First-principles data

## ReTiGe (P6̄2m), spin-orbit: if heavy
Eliashberg theory (on r2SCAN's linear response, with PBEsol's spin-orbit correction) results
isotropic Eliashberg T_c: 0.0 K
superconducting transition temperature from anisotropic Eliashberg theory in r2SCAN, including any correction for spin-orbit coupling: 0.0 K
electron-phonon mass enhancement parameter λ: 0.29
logarithmic average phonon frequency ω_log in r2SCAN, including any spin-orbit correction: 20.7 meV
r2SCAN electronic specific heat coefficient γ, including any spin-orbit correction: 2.02 mJ/(mol K²)
electron–phonon coupling constant times mean square phonon energy (r2SCAN, including any spin–orbit correction): 160 meV²

## BaMg2Bi2 (P-3m1)
r2SCAN+rVV10 results
total magnetic moment per atom: 0.00 μB per atom

## Sc2ZrN3 (P-3m1), spin-orbit: if heavy
phonons alone in r2SCAN, at 300 K results
phonon-limited electrical resistivity at 300 K: 18.08 μΩ·cm
electronic mean free path ℓ at T = 300 K from r²SCAN, with any spin–orbit coupling correction included: 9.7 nm

## AlCdSrNaS₄ (Pc)
r2SCAN meta-GGA results
high-frequency dielectric constant: 4.45
frequency of the lowest Γ-point optical mode: 50 cm⁻¹
highest zone-centre vibrational frequency including the LO shift: 468 cm⁻¹
average frequency ω_avg of the polar lattice vibrations: 123 cm⁻¹

## Al₅Au₃Y₂ (Ibam)
r2SCAN meta-GGA results
ρ(300 K) for 8 nm × 8 nm wire from r2SCAN: 45.5 μΩ·cm

## Nb₂MgO₄ (Pnnm), (110) slab
r2SCAN+rVV10 results
surface energy γ: 2.07 J m-2

## Hf₂LiS₄ (Fd3̄m)
r2SCAN+rVV10 results
total magnetic moment per atom: 0.00 μB per atom

## LiAgIn2S4 (I-4)
HSE06 hybrid DFT results
calculated smallest direct gap: 2.40 eV

## Ga₇Rh₂Co₂Cr₂ (R3̄m)
r2SCAN meta-GGA results
ΔE_f: -0.34 eV atom⁻¹

## Tl4PbBi3 (P3m1)
r2SCAN meta-GGA results
minimum over directions of the r2SCAN phonon-limited resistivity ρ at 300 K: 139.16 μΩ·cm
ratio of the largest to the smallest principal resistivity calculated with r2SCAN: 1.83
phonon contribution to the resistivity at 77 K (Ziman formula, r2SCAN meta-GGA): 40.62 μΩ·cm
phonon-limited (1/ρ)(dρ/dT) at T = 300 K from r2SCAN: 0.335 % per K
Drude relaxation time at 300 K (r2SCAN): 3.3 fs
r2SCAN plasma frequency: 3.00 eV

## Al₈Be₂SiO₁₆ (R3m)
r2SCAN meta-GGA results
total magnetic moment per atom: 0.00 μB per atom

## Ag2CdO4 (I41/amd)
HSE06 hybrid DFT results
calculated electronic band gap: 1.98 eV

## V₂NaTe₄ (C2/m), (311) slab
DFT (PBEsol) results
surface energy γ: 0.37 J m-2

## Mo₂WO₆ (P3̄1m)
HSE06 hybrid DFT results
max. atomic moment: 1.21 μB
magnetisation μ_0M: 0.00 T

## WBSe₃ (R3m)
r2SCAN meta-GGA results
high-frequency dielectric constant ε_∞ (r2SCAN): 9.84

## ReV₅Si₂ (P4̄m2)
r2SCAN meta-GGA results
bulk modulus B: 236 GPa

## Tl3NbS4 (I-43m)
r2SCAN+rVV10 results
ρ: 6.22 g/cm^3
decomposition energy ΔE_d (compound minus competing phases): -38 meV atom⁻¹
energy of cohesion: 4.04 eV atom⁻¹

## Gd₂SbO₂ (Cmce)
HSE06 hybrid DFT results
calculated electronic band gap: 0.65 eV

## MoInS₂ (P6̄m2)
DFT-LDA results
average volume per atom: 19.1 Å^3/atom

## Sn₄S₅ (I4/m)
r2SCAN meta-GGA results
average volume per atom: 24.4 Å^3/atom

## K2Ge2TaNbO10 (Pc)
at 0 K, r2SCAN results
largest clamped electro-optic coefficient: 21.84 pm/V
maximum ratio of clamped n³r to the dielectric constant in the field direction: 6.58 pm/V
n³r^S in the optimum orientation: 145.4 pm/V

## CH (P6₃/mmc)
r2SCAN+rVV10 results
total magnetic moment per atom: 0.00 μB per atom

## PaThSbTe (P4/nmm)
r2SCAN meta-GGA results
average volume per atom: 28.0 Å^3/atom

## trirutile magnesium antimonate, (110) slab
r2SCAN meta-GGA results
surface energy γ: 1.40 J m-2